First-principles data

otherwise adsorbate-free GaN(10-10) surface, reaction H2(g) + CH3* → H* + CH4(g) (exchange with a surface group; the molecule's H atom bonds to the surface group's C atom, and the rest of the molecule stays on the surface) at a surface Ga atom, N-H at a neighbouring site, 1.32 nm² periodic surface cell by r2SCAN+rVV10 → Bader charge on the reacting Ga atom in the transition state 1.64 e, Bader charge on the reacting C atom in the transition state -0.45 e